Simulation summary

Compound & Symmetry & Method & E_form [eV/atom] \\
\hline
Pt4Cu & No. 87 & PBEsol & -0.07 \\
RbPbSbBr4Cl2 & No. 5 & PBEsol & -1.16 \\
V3MoSi2Ge2 & No. 25 & PBEsol & -0.27 \\
MgIrCu2 & No. 123 & SCAN & -0.15 \\